Calculated properties

Within harmonic transition-state theory on optB88-vdW//rev-vdW-DF2, the Rh(CH₂CHCH₂)(CO)* fragmentation step giving Rh(CO)* + CH₂CHCH₂* on an Rh(211) slab (remark: the same calculation in rev-vdW-DF2 missed its lab check on barriers; no saddle, and the path may rise further) is found to have a log10 kf(200 °C) in s⁻¹ of 12.3, a log10 kf(300 °C) in s⁻¹ of 12.3, a log10 kf(400 °C) in s⁻¹ of 12.3 and a common logarithm of the rate constant of the back reaction in s⁻¹ per site, at 300 °C and unit coverages of 10.9.

the elementary step MoO(CH₃)F₃* + H* → MoOF₃* + CH₄* on Mo(110) was studied in harmonic transition-state theory on rev-vdW-DF2 (remark: this method missed its lab check on barriers; only an estimate, as no saddle converged), where its log10 of the forward rate coefficient in s⁻¹ per surface site at 200 °C, for unit coverages of the reactants equals 1.6, its log10 of the forward rate coefficient in s⁻¹ per surface site at 300 °C, for unit coverages of the reactants equals 3.9, its log10 of the forward rate coefficient in s⁻¹ per surface site at 400 °C, for unit coverages of the reactants equals 5.5 and its common logarithm of the rate constant of the back reaction in s⁻¹ per site, at 300 °C and unit coverages equals 1.7.

Within harmonic transition-state theory on rev-vdW-DF2, the decomposition CH₃CHCH* → CH₃CCH* + H* over Al-terminated γ-TiAl(110) (remark: this method missed its lab check on barriers; the saddle is mainly another motion than the bond's breaking) is found to have a log10 kf(200 °C) in s⁻¹ of 7.9, a log10 kf(300 °C) in s⁻¹ of 8.7, a log10 kf(400 °C) in s⁻¹ of 9.4 and a common logarithm of the rate constant of the back reaction in s⁻¹ per site, at 300 °C and unit coverages of 2.3.

the reaction CH3OH* → CH3O* + H* on Co/Si-terminated CoSi(100) was studied in harmonic transition-state theory on optB88-vdW//rev-vdW-DF2 (remark: the same calculation in rev-vdW-DF2 missed its lab check on barriers), where its log10 kf(200 °C) in s⁻¹ equals 5.9, its log10 kf(300 °C) in s⁻¹ equals 7.0, its log10 kf(400 °C) in s⁻¹ equals 7.9, its common logarithm of the rate constant of the back reaction in s⁻¹ per site, at 300 °C and unit coverages equals 2.7 and its log10 γ at 300 °C, γ = reaction probability per gas-surface collision equals -2.3.

the reaction Ir(acac)(CO)2* + H* → Ir(CO)2* + Hacac* on Ir(111) (Hacac: acetylacetone (enol), acac: acetylacetonate) was studied in harmonic transition-state theory on optB88-vdW//rev-vdW-DF2 (remark: the same calculation in rev-vdW-DF2 missed its lab check on barriers; the saddle is only one stage's, and another may be higher; DFT didn't follow the whole path; the saddle is mainly another motion than the bond's breaking), where its log10 of the forward rate coefficient in s⁻¹ per surface site at 200 °C, for unit coverages of the reactants equals -4.9, its log10 of the forward rate coefficient in s⁻¹ per surface site at 300 °C, for unit coverages of the reactants equals -1.9, its log10 of the forward rate coefficient in s⁻¹ per surface site at 400 °C, for unit coverages of the reactants equals 0.3 and its common logarithm of the rate constant of the back reaction in s⁻¹ per site, at 300 °C and unit coverages equals 3.9.

the CCCCO* fragmentation step giving CCC* + CO* on an Ru(101̄1) slab was studied in harmonic transition-state theory on rev-vdW-DF2 (remark: this method missed its lab check on barriers), where its log10 kf(200 °C) in s⁻¹ equals 9.2, its log10 kf(300 °C) in s⁻¹ equals 10.0, its log10 kf(400 °C) in s⁻¹ equals 10.5 and its common logarithm of the rate constant of the back reaction in s⁻¹ per site, at 300 °C and unit coverages equals 1.9.

the dissociation of adsorbed Nb(CH₃)₂ into adsorbed Nb(CH₃) and CH₃ on the Si-terminated NbSi₂(101̄2) surface was studied in harmonic transition-state theory on rev-vdW-DF2 (remark: this method missed its lab check on barriers; a bond is so stretched that an adsorbate may be little more than its pieces), where its log10 kf(200 °C) in s⁻¹ equals 12.0, its log10 kf(300 °C) in s⁻¹ equals 12.3 and its log10 kf(400 °C) in s⁻¹ equals 12.4.

the W(110) surface reaction step Al(CH₃)₂(s) + WO₂Cl₂(s) → Al(CH₃)₂Cl(s) + WO₂Cl(s), with (s) denoting an adsorbed surface species was studied in harmonic transition-state theory on optB88-vdW//rev-vdW-DF2 (remark: the same calculation in rev-vdW-DF2 missed its lab check on barriers; a pose with a barely broken bond is lower; only an estimate, as no saddle converged), where its log10 of the forward rate coefficient in s⁻¹ per surface site at 200 °C, for unit coverages of the reactants equals 11.4, its log10 of the forward rate coefficient in s⁻¹ per surface site at 300 °C, for unit coverages of the reactants equals 11.5 and its log10 of the forward rate coefficient in s⁻¹ per surface site at 400 °C, for unit coverages of the reactants equals 11.6.

the reaction SiHI* → SiI* + H* on Ni/Si-terminated NiSi(111) was studied in harmonic transition-state theory on rev-vdW-DF2 (remark: this method missed its lab check on barriers; the saddle has no imaginary mode on a rigid slab), where its log10 kf(200 °C) in s⁻¹ equals 7.7, its log10 kf(300 °C) in s⁻¹ equals 8.5, its log10 kf(400 °C) in s⁻¹ equals 9.1 and its common logarithm of the rate constant of the back reaction in s⁻¹ per site, at 300 °C and unit coverages equals 1.2.

the reaction between surface-bound Ta(CH₃O)(NH) and one hydrogen adatom to give Ta(NH) and CH₃OH, both adsorbed, on the N-terminated (101̄1) face of epsilon-phase TaN was studied in harmonic transition-state theory on optB88-vdW//rev-vdW-DF2 (remark: the same calculation in rev-vdW-DF2 missed its lab check on barriers; only an estimate, as no saddle converged), where its log10 of the forward rate coefficient in s⁻¹ per surface site at 200 °C, for unit coverages of the reactants equals -14.3, its log10 of the forward rate coefficient in s⁻¹ per surface site at 300 °C, for unit coverages of the reactants equals -9.4, its log10 of the forward rate coefficient in s⁻¹ per surface site at 400 °C, for unit coverages of the reactants equals -5.9 and its common logarithm of the rate constant of the back reaction in s⁻¹ per site, at 300 °C and unit coverages equals 9.4.

the reaction NiI2* → NiI* + I* on Al/Ni-terminated NiAl(110) was studied in harmonic transition-state theory on rev-vdW-DF2 (remark: this method missed its lab check on barriers), where its log10 kf(200 °C) in s⁻¹ equals 8.3, its log10 kf(300 °C) in s⁻¹ equals 9.1, its log10 kf(400 °C) in s⁻¹ equals 9.6 and its common logarithm of the rate constant of the back reaction in s⁻¹ per site, at 300 °C and unit coverages equals 11.1.

Within harmonic transition-state theory on optB88-vdW//rev-vdW-DF2, the reaction SiBr* → Br* + Si* on Si-terminated Mo3Si(110) (remark: the same calculation in rev-vdW-DF2 missed its lab check on barriers; the saddle is mainly another motion than the bond's breaking) is found to have a log10 kf(200 °C) in s⁻¹ of 10.3, a log10 kf(300 °C) in s⁻¹ of 10.7, a log10 kf(400 °C) in s⁻¹ of 11.0 and a common logarithm of the rate constant of the back reaction in s⁻¹ per site, at 300 °C and unit coverages of 8.6.

Within harmonic transition-state theory on rev-vdW-DF2, the reaction CH2CH* → C2H2* + H* on Si-terminated C49-TiSi2(021) (axes a < c < b) (remark: this method missed its lab check on barriers) is found to have a log10 kf(200 °C) in s⁻¹ of 6.6, a log10 kf(300 °C) in s⁻¹ of 7.7, a log10 kf(400 °C) in s⁻¹ of 8.4 and a common logarithm of the rate constant of the back reaction in s⁻¹ per site, at 300 °C and unit coverages of 8.4.

the reaction CH3CH2CH2* → CH3CHCH2* + H* on N/Ti-terminated TiN(100) was studied in harmonic transition-state theory on RPBE//rev-vdW-DF2, where its log10 kf(200 °C) in s⁻¹ equals 1.9, its log10 kf(300 °C) in s⁻¹ equals 3.9, its log10 kf(400 °C) in s⁻¹ equals 5.3 and its common logarithm of the rate constant of the back reaction in s⁻¹ per site, at 300 °C and unit coverages equals 9.4.

Within harmonic transition-state theory on rev-vdW-DF2, RuF5* + SiCl3* → RuF4* + SiCl3F* on Ru/Si-terminated RuSi(110) (CsCl-type) (remark: this method missed its lab check on barriers; only an estimate, as no saddle converged; further bonds break past the saddle) is found to have a log10 of the forward rate coefficient in s⁻¹ per surface site at 200 °C, for unit coverages of the reactants of -0.1, a log10 of the forward rate coefficient in s⁻¹ per surface site at 300 °C, for unit coverages of the reactants of 1.7, a log10 of the forward rate coefficient in s⁻¹ per surface site at 400 °C, for unit coverages of the reactants of 2.9 and a common logarithm of the rate constant of the back reaction in s⁻¹ per site, at 300 °C and unit coverages of 3.1.

the surface step Ru(CH₃)F₄* + H* ⟶ RuF₄* + CH₄* on RuAl(100) terminated by Al was studied in harmonic transition-state theory on RPBE//rev-vdW-DF2 (remark: the saddle is only one stage's, and another may be higher; a much lower path may exist; DFT didn't follow the whole path), where its log10 of the forward rate coefficient in s⁻¹ per surface site at 200 °C, for unit coverages of the reactants equals -3.2, its log10 of the forward rate coefficient in s⁻¹ per surface site at 300 °C, for unit coverages of the reactants equals -0.4, its log10 of the forward rate coefficient in s⁻¹ per surface site at 400 °C, for unit coverages of the reactants equals 1.5 and its common logarithm of the rate constant of the back reaction in s⁻¹ per site, at 300 °C and unit coverages equals -5.9.